Calculated properties

Crystal; Symmetry; System; Theory; Remark; Surface energy σ [J/m2]
RuPdAs; #216; (1 1 0) surface plane, 12.1 Å thick layer; HSEsol+SOC; doubtful: it includes the strain energy of another functional's geometry; 1.69
VFePtPd; #119; (1 0 0) surface plane, 7.5 Å thick layer; r²SCAN+rVV10; doubtful: it includes the strain energy of another functional's geometry; 2.78
Fe₂Sb₃; #167; (10-11) surface plane, 5.2 Å thick layer; r2SCAN; doubtful: it includes the strain energy of another functional's geometry; 0.33
Pt4CuAl3; Fmmm; (100) surface, 9.9 Å film; SG4; doubtful: it includes the strain energy of another functional's geometry; 2.02
FeCo5Zn2; I4/mmm; (100) surface, 7.9 Å film; r2SCAN; doubtful: it includes the strain energy of another functional's geometry; 2.15
Co₂Ni₇; #162; (11-20) surface plane, 4.2 Å thick layer; EAM (force field); -; 2.07
Ca2Pd6Sb; C2/m; (100) surface, 9.5 Å film; LDA; doubtful: it includes the strain energy of another functional's geometry; 1.45
Cd3Zn2S3Se2; Imm2; (100) surface, 6.0 Å film; r²SCAN+rVV10; doubtful: it includes the strain energy of another functional's geometry; 0.57
CaMg₃; #194; (0001) surface plane, 10.6 Å thick layer; TM; -; 0.74
IrPt3Sb8; R-3; (0001) surface, 3.7 Å film; HSE06; doubtful: it includes the strain energy of another functional's geometry; 0.70
ordered ZnS₀.₄Se₀.₂Te₀.₄; #119; (1 0 0) surface plane, 6.1 Å thick layer; HISS; doubtful: it includes the strain energy of another functional's geometry; 0.40
CaC6; R-3m; (10-10) surface, 3.7 Å film; PET-MAD-S 1.6 (machine-learned potential); -; 2.25